Calculated properties

Crystal, Space group, Case, Functional, Remark, Result
trigonal CdYCsCl6, No. 149, -, r²SCAN, -, computed band gap 4.8 eV
MnPtCu2, P4/mmm, at 7.5 GPa, PBEsol, doubtful, magnetocrystalline anisotropy (positive for an easy axis) -0.322 meV/atom; magnetocrystalline anisotropy per volume (positive for an easy axis) -4.142 MJ/m³
tetragonal IrRu2Ti3, No. 139, "(001)-plane biaxial strain: +2.4%, cell clamped out of plane", r²SCAN, -, "density of states within about 0.4 eV of the Fermi level 0.928 states/eV per atom; energy relative to the unstrained cell 24.73 meV/atom; mean in-plane stress, positive in tension 11.30 GPa"
tetragonal Al2CoIr2MnTi2, No. 115, -, AM05, -, density of states within about 0.2 eV of the Fermi level 0.355 states/eV per atom; largest spin moment on one atom 0.030 μB